Simulation summary

1. antifluorite Li2Se [Fm-3m], (111) surface, 10.3 Å film: LDA E_vac − E_VBM 4.74 eV
2. wurtzite indium(III) phosphide [P63mc, no. 186], (10-10) face, 3.6 Å film: HSE06@PBE E_vac − E_VBM 5.69 eV; vs experimental value: InP (phase not stated): ionisation energy = 5.69 eV (photothreshold)
3. Mo1 S2 Te2 W1 [P-6m2, no. 187], point defect Mo(Te)^×, under -1.6% of biaxial strain in the (0001) plane (on the ordered crystal's own axes), 24-atom cell: r²SCAN+rVV10 (remark: doubtful: the moment doesn't fit the electron count, so bands are partly filled on this k-mesh) theoretical highest occupied to lowest unoccupied eigenvalue gap 0.000 eV
4. argentous oxide, film, in (111) orientation,, about 8 Å thick, with S for the outermost O: LDA conduction band minimum below the vacuum level 4.60 eV
5. S2 Ti1 Zr1 [P4mm, no. 99]: PET-OMat-S (machine-learned potential) C11 178.1 GPa, C12 110.6 GPa, C13 46.15 GPa, C33 100.3 GPa, C44 -53.72 GPa
6. potassium phosphide [P63/mmc, no. 194], (0001) face, 15.2 Å film: PBEsol (remark: doubtful: it includes the strain energy of another functional's geometry) surface energy 0.24 J/m²
7. Hf1 Mo1 N2 [P-6m2, no. 187], point defect N(i)^×, 36-atom cell, from the pure elements: PBE E_form 3.36 eV
8. Ga1 Rh1 Th1 [P-62m, no. 189], (10-10) face, 18.4 Å film: r2SCAN mean nearest-neighbour distance 2.750 Å, separation of the film's two opposite outermost atomic planes 17.15 Å, minimum atomic pair distance r_min 2.612 Å
9. KAlTi2O6 [Amm2], (110) surface, 4.3 Å film: LDA theoretical lowest direct band-gap energy E_dir 3.163 eV
10. Al6 Co1 [C2/m, no. 12]: r2SCAN density of electronic states g(E) within roughly 0.2 eV on either side of the Fermi level 0.398 states/eV per atom
11. 1T-titanium(IV) sulfide, point defect S(Ti)^×, 27-atom cell: r2SCAN (remark: doubtful: the average over energy may be far from the value at the Fermi level itself, and can even change the other way) density of electronic states g(E) within roughly 0.4 eV on either side of the Fermi level 0.098 states/eV per atom
12. C1 N1 Ti2 [R-3m, no. 166], (11-20) face, 6.0 Å film: PET-OMAD-S (machine-learned potential) surface energy 3.46 J/m²